Computed values

| Formula | Space group | Case | Theory | Remark | Result |
|---|---|---|---|---|---|
| orthorhombic GaInS3 | Cmc2_1 | V_In defect, defect formation energy minimized over growth conditions | r²SCAN+rVV10 with HSE06 band edges | further charges may be stable | formation energy with Fermi level at valence band top (charge +3) 0.44 eV; formation energy with Fermi level at valence band top (charge +2) 0.67 eV; formation energy with Fermi level at valence band top (charge +1) 1.02 eV; formation energy with Fermi level at valence band top (charge 0) 2.59 eV; formation energy with Fermi level at valence band top (charge -1) 3.67 eV; formation energy with Fermi level at valence band top (charge -2) 5.25 eV |
| tetragonal Li8N2Te | I4_1md | V_N defect, defect formation energy minimized over growth conditions | r²SCAN with HSE06 band edges | - | formation energy with Fermi level at valence band top (charge -3) 13.04 eV |